- Hf at the Σ11 symmetric tilt grain boundary of bcc Mo with boundary plane (332) and tilt axis [1-10], substituting on the most compressed Mo site, one solute atom per 0.93 nm²: DFT-r2SCAN (remark: this method missed its lab check) solute binding energy relative to a substitutional site in bulk Mo, negative if bound 0.24 eV
- 6.0 nm⁻² HF adsorbed on β-Si<sub>3</sub>N<sub>4</sub>(10-10) with 4.5 nm⁻² NH<sub>2</sub> and 4.5 nm⁻² NH, 1.32 nm² cell: RPBE//r²SCAN+rVV10 vacuum level shift relative to the unmodified surface, referenced to the electrostatic potential deep in the slab -0.02 eV
- hydroxylated monoclinic HfO<sub>2</sub>(-111) slab carrying 2.3 terminal OH groups, 2.3 bridging OH groups and 2.3 H<sub>2</sub>O molecules per square nanometer of surface, Mo atom (bonded to 6 F, and to 2 O of the surface) of intact adsorbed MoF6, coverage 0.76 per nm²: r²SCAN ΔSCF on r²SCAN+rVV10 geometries (remark: not checked against measurements; a bond of the surface opens; less sure, as electrons probably drifted into a level that the hole pulls down; less sure for a transition metal in a compound) Mo 3d5/2 BE shift from Mo with 6 bonded F neighbors in MoF<sub>6</sub> vapor -4.23 eV, Mo 3d5/2 core-level shift minus its initial-state part, relative to Mo bonded to 6 F in gas-phase MoF<sub>6</sub> -2.68 eV
- OH-terminated α-cristobalite SiO<sub>2</sub>(101) bearing 4.9 single Si–OH groups per square nanometer, Si atom (in a molecule with no bond to the surface; bonded to N and 3 C) of intact adsorbed SiMe3(NH2), coverage 0.61 per nm²: PBEsol ΔSCF on r²SCAN+rVV10 geometries (remark: not checked against measurements) core-level Si 2p3/2 binding-energy shift (relative to Si bonded to N and 3 C in gaseous SiMe3(NH2)) 0.06 eV
- reaction Rh(acac)(cod)* → Rh(cyclo[CH2CH2CHCHCH2CHCHCH])(acac)* + H* on Rh(111) precovered with 4.5 C2H5 per nm², 1.57 nm² cell, acac: acetylacetonate, cod: 1,5-cyclooctadiene: r²SCAN+rVV10//rev-vdW-DF2 (remark: the same calculation in rev-vdW-DF2 missed its lab check on clean surfaces' barriers; the slab's lower magnetic state isn't used; it binds differently on the clean surface) E<sub>TS</sub>(covered) − E<sub>TS</sub>(clean), both relative to the gas phase 2.43 eV
- HfO2 on Ge(001), Ge atom (bonded to 1 O at 1.86 Å, 1 Cl at 2.11 Å and 2 Ge at 2.45 to 2.49 Å; bonded to the added Cl; 0.8 Å into the Ge from the interface) at a Ge dangling bond (backed by two Ge and one O) with added Cl (charge 0; 0.1 Å into the amorphous HfO2 from the interface) in a stack: PBEsol ΔSCF on HSE06 geometries (remark: atoms' shifts narrowly missed their lab check; one small model of the interface) Ge 2p binding energy shift with respect to the same atom without the defect 0.29 eV, ΔE<sub>B</sub>^initial(Ge 2p) vs. the same atom without the defect 0.29 eV, final-state term of ΔE<sub>B</sub>(Ge 2p) relative to the same atom in the defect-free model 0.00 eV
- monoclinic ZrO2 (P21/c), Sc on Zr's site next to Ta on Zr's site, charge -1, spin 1/2, about C1 symmetry, nucleus: O with 1 Zr at 2.02 Å, 1 Ta at 2.03 Å and 1 Sc at 2.17 Å, 2.03 Å from the atom with the most spin: DFT-HSE06 ¹⁷O hyperfine coupling (A<sub>xx</sub> + A<sub>yy</sub> + A<sub>zz</sub>)/3 5.06 MHz, ¹⁷O dipolar hyperfine coupling T (A∥ = a<sub>iso</sub> + 2T) -2.77 MHz, ¹⁷O quadrupole coupling constant -1.49 MHz, EFG asymmetry parameter η 0.64, Voronoi atomic spin population ρ 0.033 electrons, local s-channel spin population (PAW-sphere projection) -0.001 electrons
- W(110), with half a layer of O in threefold hollows (2×1), surface W atom (bonded to H, O and 10 W; 1.2 Å below the adsorbate-free surface's top heavy atom) beside the adsorbed product of the step H2S → SH* + H* (H2S dissociates at a bond to H), coverage 0.88 per nm²: r²SCAN ΔSCF on r²SCAN+rVV10 geometries (remark: its lab check passed, but had no case like this; the product may have lower forms) BE(W 4f7/2) relative to the Fermi edge with single-line experimental calibration 31.57 eV, ΔBE(W 4f7/2) vs. the substrate peak 0.18 eV, W 4f7/2 XPS shift due to initial-state effects, measured from the substrate's own peak 0.27 eV, final-state term of ΔE<sub>B</sub>(W 4f7/2) relative to the substrate peak -0.09 eV
- amorphous In-Ga oxide (In:Ga = 1:2), O atom (bonded to 1 In and 2 Ga; 3.83 Å from the defect) at interstitial H (charge +1; as a hydroxyl; nearest metals Ga at 2.4 Å, Ga at 2.5 Å, In at 3.0 Å, Ga at 3.2 Å and Ga at 3.3 Å): DFT-r2SCAN (remark: such values missed their lab check; a learned potential made the glass; includes a lasting rearrangement of the glass) ¹⁷O quadrupole coupling constant (C_Q) 5.26 MHz, EFG asymmetry parameter η 0.33
- gallium nitride GaN, Sn<sub>Ga</sub>–B<sub>Ga</sub> complex, charge +1, C1 symmetry, local vibrational mode: the 3rd highest of 7: DFT-r2SCAN (remark: may lie within the host's longitudinal optical band) change in harmonic wavenumber when the defect's boron-11 atom is replaced by boron-10 11.4 cm^-1
- the aqueous cleavage of the Si-O bond of Si(OH)3-OH by acid hydrolysis with H3O⁺, no further explicit waters, etchant at 1 mol/L, associative path: ωB97M-V/SMD//B3LYP-D4 (remark: this method missed its lab check; with so few waters the barrier may be far off) effective activation Gibbs energy at 25 °C (maximum rise above the lowest preceding minimum, reactants included) 46.2 kJ/mol, log₁₀(k<sub>TST</sub>/s⁻¹) per bond (25 °C, [etchant] = 1 M) 4.7, decimal logarithm of the second-order Eyring rate coefficient per bond in dm³ mol⁻¹ s⁻¹ at 25 °C and infinite dilution 4.9
- hexagonal La<sub>2</sub>O<sub>3</sub> (P-3m1, no. 164), V<sub>La</sub>–N<sub>O</sub> complex, charge +2, at a 4-fold site of O, C1 symmetry, local vibrational mode: the 3rd highest of 3: DFT-r2SCAN (remark: its lab check passed, but had no case like this) vibrational frequency in the harmonic approximation 829 cm^-1, harmonic vibrational frequency with the defect's ¹⁴N replaced by ¹⁵N 824 cm^-1